a Si vacancy near the interface of SiO2 on 4H-SiC(1-100), 1.9 Å into the 4H-SiC from interface 1, at a site bonded to 4 C by HSE06 (remark: one site in one model; the defect moves or rebonds away from this site; its rebonding leaves an atom further out short of a bond; this method missed its lab check) → trap energy ET − EV for the +2/+1 transition, with EV of 4H-SiC 1.08 eV, energy of the 4H-SiC CBM above the +2/+1 transition level 2.05 eV, E(+2/+1) − EV, with EV of amorphous SiO2 3.24 eV, trap level (+2/+1) below EC of a-SiO2 4.24 eV